DFT results

BiSbTe3 in P2/m, C on Te's site, an ordered alloy, on the 1a site with 4 Sb + 2 Bi neighbours at a mean 3.21 Å, with the pure elements as reservoirs | HSE06 (remark: an unsure finite-size correction; not checked against measurements) | midgap formation energy: 4.43 eV | stable charge state q at midgap EF: -2 e | formation energy (charge -2, Fermi level at VBM): 5.07 eV
dinickel silicide (Ni2Si) in No. 62, interstitial helium, most stable site, He next to 2 Ni, host Ni displaced off the lattice sites, He taken from He gas | PBEsol on rescaled r2SCAN geometries (remark: not checked against measurements) | solution energy without ZPE correction: 4.72 eV | ΔE_sol (with r2SCAN ZPE correction): 4.84 eV